Compound; Space group; Case; Method; Result
MoTlKO4; C2/m, no. 12; (20-1)-oriented surface; r2SCAN+rVV10; ionization energy 6.0 eV
In7BiSb2Te6; P1, no. 1; -; hybrid DFT (HSE06); energy of formation -0.4 eV/atom
Sn2As3P; Cm; (001) surface; DFT (r2SCAN); surface energy 0.1 J/m2
CaLaAgSeS2; Pnma; -; r2SCAN with the gap of HSE06, with independent particles; "film's extinction coefficient k at 248 nm 1.29; film's refractive index n at 248 nm 2.84"
Cs2Pb2O3; I213; -; hybrid DFT (HSE06); "calculated least direct gap 2.51 eV; calculated band gap with spin-orbit coupling 1.89 eV; density 6.26 g/cm³; energy above competing phases -56 meV/atom"
ZnIn2As2Br2; Pmn21; (010) surface; DFT (r2SCAN); ionization energy 7.5 eV
RbCoMn2O6; P-31m; (0001) surface; r2SCAN+U; ionization energy 3.4 eV
VBaTlO4; Pnma, no. 62; -; DFT (r2SCAN); energy of formation -2.6 eV/atom